Cleavage through a sheet of Bi on Cu sites in the (111) plane of Cu [Fm-3m] (2.01 Bi per nm² or 1 per 9 primitive cells of the plane, neutral cell, cut between atomic planes 2.06 Å apart) was studied in RPBE on rescaled r2SCAN geometries (remark: the same calculation in r2SCAN missed its lab check), where its change in relaxed work of separation per Bi atom (bulk-to-surface segregation energy, negative if embrittling) equals -2.29 eV and its relative shift of the relaxed separation work from the pure-crystal value equals -31.4 %.
Within PBEsol on rescaled r2SCAN geometries, cleavage fracture on a (10$\bar{1}$0) plane decorated with Bi_N substitutional defects in aluminum nitride (AlN) [P6$_3$mc] (wurtzite structure, 1.62 Bi per nm² or 1 per 4 primitive cells of the plane, neutral cell, cut between atomic planes 1.79 Å apart, with Al and N outermost on both sides) (remark: not checked against measurements; may depend on the slab's thickness) is found to have a change in relaxed work of separation per Bi atom (bulk-to-surface segregation energy, negative if embrittling) of -7.25 eV, a relative shift of the relaxed separation work from the pure-crystal value of -39.9 % and an energy per unit cross-sectional area to cleave into two relaxed surfaces of 2.82 J m-2.